Computed values

Within HSE06 hybrid DFT, Cs2InF5 [P4/mmm] (+1.5% biaxial strain in the (001) plane) is found to have a cell volume per atom of 25.0 Å^3/atom.
Within rev-vdW-DF2, HfNbPtS6 [P3m1] is found to have a cell volume per atom of 20.0 Å^3/atom.